PBE0-D3(BJ)//ωB97X-D3(BJ) predicts that the gas-phase protolysis Si(NH2)(OCH3)3 + NH3 → Si(NH2)2(OCH3)2 + CH3OH has a 298 K reaction enthalpy of 41.0 kJ/mol.

PBE0-D3(BJ)//ωB97X-D3(BJ) gives the protonolysis channel of the gas-phase MoF6 + CH3C(O)OH reaction leading to Mo(CH3C(O)O)F5 + HF (remark: the same calculation in ωB97M-V missed its lab check on transition metals' reaction enthalpies) a 298 K reaction enthalpy of 27.6 kJ/mol.

ωB97M-V//ωB97X-D3(BJ) gives SiCl3OCH3 + CH3OH → SiCl2(OCH3)2 + HCl (gas-phase protonolysis) a 298 K reaction enthalpy of -28.0 kJ/mol, a Gibbs free energy of the products relative to the reactants at 100 °C and 1 bar of -18.0 kJ/mol, a Gibbs free energy of the products relative to the reactants at 200 °C and 1 bar of -14.9 kJ/mol, a Gibbs free energy of the products relative to the reactants at 300 °C and 1 bar of -11.8 kJ/mol and a Gibbs free energy of the products relative to the reactants at 400 °C and 1 bar of -8.7 kJ/mol.

PBE0-D3(BJ)//ωB97X-D3(BJ) gives ScCl3 + HBr → ScBrCl2 + HCl (gas-phase protonolysis) (remark: the same calculation in ωB97M-V missed its lab check on transition metals' reaction enthalpies) a 298 K reaction enthalpy of -1.7 kJ/mol.

CCSD(T)//ωB97X-D3(BJ) predicts that the silyl-transfer reaction ScBr3 + SiHCl3 → Sc(SiCl3)Br2 + HBr in the gas phase (remark: not checked against measurements; an atom bridges the metal and another atom in the product) has a 298 K reaction enthalpy of 148.4 kJ/mol.

CCSD(T)//ωB97X-D3(BJ) predicts that the metathesis reaction Ti(CH3)Cl3 + Zn(C2H5)2 → Ti(C2H5)(CH3)Cl2 + Zn(C2H5)Cl in the gas phase (remark: not checked against measurements) has a 298 K reaction enthalpy of 9.5 kJ/mol.

PBE0-D3(BJ)//ωB97X-D3(BJ) predicts that SiHCl3 + GeH2 → GeH3SiCl3 (insertion, gas phase) has a 298 K reaction enthalpy of -191.5 kJ/mol.

ωB97M-V//ωB97X-D3(BJ) gives the gas-phase oxidative addition Co(CO)3 + CH4 → CoH(CH3)(CO)3 (remark: this method missed its lab check on transition metals' reaction enthalpies; a species has a lower, rearranged form) a 298 K reaction enthalpy of 76.9 kJ/mol, a Gibbs free energy of the products relative to the reactants at 100 °C and 1 bar of 122.7 kJ/mol, a Gibbs free energy of the products relative to the reactants at 200 °C and 1 bar of 134.9 kJ/mol, a Gibbs free energy of the products relative to the reactants at 300 °C and 1 bar of 146.7 kJ/mol and a Gibbs free energy of the products relative to the reactants at 400 °C and 1 bar of 158.3 kJ/mol.

r2SCAN-D4//ωB97X-D3(BJ) predicts that the gas-phase protonolysis WOF4 + CH3CH(CH3)OH → WO(CH3CH(CH3)O)F3 + HF (remark: the same calculation in ωB97M-V missed its lab check on transition metals' reaction enthalpies) has a 298 K reaction enthalpy of -1.3 kJ/mol.

ωB97M-V//ωB97X-D3(BJ) gives the gas-phase ligand exchange Pt(CH3)3Cp + AlCl3 → Pt(CH3)3Cl + AlCpCl2 (remark: not checked against measurements) a 298 K reaction enthalpy of 98.8 kJ/mol, a Gibbs free energy of the products relative to the reactants at 100 °C and 1 bar of 88.1 kJ/mol, a Gibbs free energy of the products relative to the reactants at 200 °C and 1 bar of 85.5 kJ/mol, a Gibbs free energy of the products relative to the reactants at 300 °C and 1 bar of 83.1 kJ/mol and a Gibbs free energy of the products relative to the reactants at 400 °C and 1 bar of 80.6 kJ/mol.

r2SCAN-D4//ωB97X-D3(BJ) gives the gas-phase abstraction Rh(Me-amd)(CO)2 + NH2 → Rh(CH3NC(CH2)NCH3)(CO)2 + NH3 (Me-amd: N,N'-dimethylacetamidinate) (remark: the same calculation in ωB97M-V missed its lab check on transition metals' reaction enthalpies) a 298 K reaction enthalpy of -52.4 kJ/mol.

ωB97M-V//ωB97X-D3(BJ) gives the gas-phase ligand exchange BBr3 + GeH4 → BHBr2 + GeH3Br (remark: not checked against measurements) a 298 K reaction enthalpy of -11.6 kJ/mol, a Gibbs free energy of the products relative to the reactants at 100 °C and 1 bar of -21.0 kJ/mol, a Gibbs free energy of the products relative to the reactants at 200 °C and 1 bar of -23.5 kJ/mol, a Gibbs free energy of the products relative to the reactants at 300 °C and 1 bar of -26.0 kJ/mol and a Gibbs free energy of the products relative to the reactants at 400 °C and 1 bar of -28.5 kJ/mol.

CCSD(T)//ωB97X-D3(BJ) predicts that Ga(C2H5)3 + PH3 → Ga(C2H5)2(PH2) + C2H6 (gas-phase protonolysis) has a 298 K reaction enthalpy of -65.8 kJ/mol.

PW6B95-D3(BJ)//ωB97X-D3(BJ) predicts that the gas-phase abstraction Ru(PhEt)(chd) + F → Ru(cyclo[C(CH2CH2)CHCHCHCHCH])(chd) + HF (PhEt: ethylbenzene, chd: 1,3-cyclohexadiene) (remark: the same calculation in ωB97M-V missed its lab check on transition metals' reaction enthalpies) has a 298 K reaction enthalpy of -139.8 kJ/mol.

ωB97M-V//ωB97X-D3(BJ) gives the gas-phase ligand exchange Ir(acac)(cod) + BCl3 → Ir(cod)Cl + BCl2OC(CH3)(CHC(CH3)(O)) (acac: acetylacetonate, cod: 1,5-cyclooctadiene) (remark: not checked against measurements) a 298 K reaction enthalpy of -27.2 kJ/mol, a Gibbs free energy of the products relative to the reactants at 100 °C and 1 bar of -35.1 kJ/mol, a Gibbs free energy of the products relative to the reactants at 200 °C and 1 bar of -37.3 kJ/mol, a Gibbs free energy of the products relative to the reactants at 300 °C and 1 bar of -39.4 kJ/mol and a Gibbs free energy of the products relative to the reactants at 400 °C and 1 bar of -41.5 kJ/mol.

r2SCAN-D4//ωB97X-D3(BJ) predicts that the vapor-phase protolysis SiH2(CH3)(N(CH3)2) + H2 -> SiH3N(CH3)2 + CH4 has a 298 K reaction enthalpy of -8.6 kJ/mol.

ωB97M-V//ωB97X-D3(BJ) predicts that AlCl3 + CH3CH2OH → Al(CH3CH2O)Cl2 + HCl (gas-phase protonolysis) has a 298 K reaction enthalpy of 12.6 kJ/mol, a Gibbs free energy of the products relative to the reactants at 100 °C and 1 bar of 15.5 kJ/mol, a Gibbs free energy of the products relative to the reactants at 200 °C and 1 bar of 17.1 kJ/mol, a Gibbs free energy of the products relative to the reactants at 300 °C and 1 bar of 18.7 kJ/mol and a Gibbs free energy of the products relative to the reactants at 400 °C and 1 bar of 20.3 kJ/mol.

CCSD(T)//ωB97X-D3(BJ) predicts that the abstraction reaction TaI5 + GeH3 → TaI4 + GeH3I in the gas phase (remark: the same calculation in ωB97M-V missed its lab check on transition metals' reaction enthalpies; strong spin-orbit coupling is left out) has a 298 K reaction enthalpy of -98.9 kJ/mol.

PW6B95-D3(BJ)//ωB97X-D3(BJ) predicts that SiH2I2 + CH3CH2OH → SiH2IOCH2CH3 + HI (gas-phase protonolysis) has a 298 K reaction enthalpy of -25.7 kJ/mol.

CCSD(T)//ωB97X-D3(BJ) predicts that the gas-phase protolysis WO(OH)Cl3 + H2O → WO(OH)2Cl2 + HCl (remark: the same calculation in ωB97M-V missed its lab check on transition metals' reaction enthalpies) has a 298 K reaction enthalpy of -5.9 kJ/mol.

PW6B95-D3(BJ)//ωB97X-D3(BJ) predicts that SiH2Cl2 + CH3SH → SiHCl2SCH3 + H2 (gas-phase protonolysis) has a 298 K reaction enthalpy of -55.6 kJ/mol.

ωB97M-V//ωB97X-D3(BJ) predicts that the vapor-phase abstraction reaction of Hf(CH3O)4 with fluorine atoms producing Hf(CH3O)3(HCHO) and HF (remark: this method missed its lab check on transition metals' reaction enthalpies) has a 298 K reaction enthalpy of -168.4 kJ/mol, a Gibbs free energy of the products relative to the reactants at 100 °C and 1 bar of -188.2 kJ/mol, a Gibbs free energy of the products relative to the reactants at 200 °C and 1 bar of -193.9 kJ/mol, a Gibbs free energy of the products relative to the reactants at 300 °C and 1 bar of -199.8 kJ/mol and a Gibbs free energy of the products relative to the reactants at 400 °C and 1 bar of -205.9 kJ/mol.

rev-vdW-DF2//PBE0-D3(BJ) predicts that the gas-phase reaction CH2CCHNH2 → CH2CCNH + H2 (remark: not checked against measurements) has a ΔH_298K of reaction of 114.2 kJ/mol.

ωB97M-V//ωB97X-D3(BJ) predicts that MoOCl3 + HI → Mo(OH)Cl3I (addition, gas phase) (remark: not checked against measurements) has a 298 K reaction enthalpy of 8.9 kJ/mol, a Gibbs free energy of the products relative to the reactants at 100 °C and 1 bar of 65.1 kJ/mol, a Gibbs free energy of the products relative to the reactants at 200 °C and 1 bar of 80.1 kJ/mol, a Gibbs free energy of the products relative to the reactants at 300 °C and 1 bar of 95.0 kJ/mol and a Gibbs free energy of the products relative to the reactants at 400 °C and 1 bar of 109.7 kJ/mol.